r2SCAN ΔSCF on r2SCAN+rVV10 geometries gives a surface Al atom (bonded to 3 N, and to N of the adsorbate; 1.6 Å below the adsorbate-free surface's top heavy atom) beside intact adsorbed SiMe3(NMe2) on AlN(0001) with 3/4 ML of F (1 ML = one per top-layer Al atom) (coverage 1.00 per nm²) (remark: its lab check passed, but had no case like this; the slab has an unscreened polarization field; a bond of the surface opens) a final-state contribution to the Al 2p3/2 core-level shift relative to the substrate peak of 0.04 eV.